First-principles data

| compound | symmetry | theory | calculated E_g [eV] |
|---|---|---|---|
| CsRb2UCl6 | P21/c | r2SCAN+U | 2.41 |